## m-Hf0.5Zr0.5O2 (011) slab in vacuum (P21/c, 8 cation layers), alternating Hf and Zr planes, 1 O per surface per 38 Å² cell replaced by 2 F each
r2SCAN+rVV10 results
remark: not checked against measurements
average bond distance in metal layer 7 counting from the face with the higher vacuum energy: 2.128 Å
average bond distance in metal layer 8 counting from the face with the higher vacuum energy: 2.081 Å

## hexagonal TiAs [#194], r²SCAN geometry
r2SCAN + spin-orbit coupling + Boltzmann transport with a constant mean free path results
remark: not checked against measurements
orbital MR (B ⊥ I, Bλ = 100 T nm, three-axis average): 2.8 %
orbital MR (B ⊥ I, Bλ = 1000 T nm, three-axis average): 67 %
orbital magnetoresistance with field parallel to current (average of three axes, B times mean free path = 100 T nm): 1.3 %
orbital magnetoresistance with field parallel to current (average of three axes, B times mean free path = 1000 T nm): 18 %

## rock-salt MgO, substitutional S impurity at the O site (S_O), ground-state configuration in each charge state
DFT-r2SCAN results
remark: the supercell may bias an open shell's anisotropy; not checked against measurements
lowest (most negative or least positive) strain derivative of the formation energy among defect orientations, (001) biaxial tension, charge state +1, Fermi level at the valence band maximum: -240 meV/%
largest (most positive) strain derivative of the formation energy among defect orientations, (001) biaxial tension, charge state +1, Fermi level at the valence band maximum: -240 meV/%
strain derivative of the defect formation energy for uniaxial stress along [110] (tensile strain positive), charge state +1, E_F at the VBM, minimum over defect orientations: -141 meV/%
formation energy change per unit tensile strain under [110] uniaxial stress, highest value over orientations, q = +1, E_F at the valence band maximum: -87 meV/%

## hydroxylated (-111) surface of monoclinic HfO2 with 2.3 terminal and 2.3 bridging OH groups per nm², O atom (bonded to N, and to Hf of the surface) of intact adsorbed N2O, θ = 0.76 nm⁻²
r2SCAN+rVV10 results
r(O-N): 1.19 Å
distance from adsorbate O to the bonded surface Hf atom: 2.50 Å
vertical distance above the highest heavy atom of the adsorbate-free surface: 0.6 Å